- Cr5Cu (Cmmm): PET-OMat-S (machine-learned potential) bulk modulus B 134 GPa
- HgPdSc4 (P4/mmm): DFT-r2SCAN atomic volume 22 Å^3/atom